AlSBr [C2/m] by r2SCAN + SOC => spin splitting of the valence band 0.00 meV, spin-splitting parameter α of the valence band 0.00 eV Å, conduction-band spin splitting Δ$_c$ 0.00 meV, CB spin-splitting coefficient α 0.00 eV Å
silver metaborate (AgBO$_2$) [C2/m] by r2SCAN + SOC => spin splitting of the valence band 0.00 meV, spin-splitting parameter α of the valence band 0.00 eV Å, conduction-band spin splitting Δ$_c$ 0.00 meV, CB spin-splitting coefficient α 0.00 eV Å